Simulation summary

[r2SCAN+rVV10] C13H14O3S [P-1]: S 3p orbital occupancy per atom = 4.0, normalized first moment of the occupied S 3p projected density of states about the VBM = -2.57 eV